Simulation summary

wurtzite AlN, La substituting for Al (La(Al)), zero net charge; DFT-PBEsol (remark: from a small supercell, whose images affect the defect strongly); radial distance R of the 3 nearest N atoms from La 2.24 angstrom; La–N stretching force constant for the 3 nearest N neighbors 10.2 eV/Å²; La–N distance (4th nearest N atom) 2.32 angstrom; bond-stretching force constant k between La and its 4th closest N atom 7.2 eV/Å²